Simulation summary

| compound | space group | method | remark | highest optical phonon frequency at Γ [cm^-1] |
|---|---|---|---|---|
| La2Rh4FeP3 | P-4m2 | DFT (PBEsol) | without LO-TO splitting | 386 |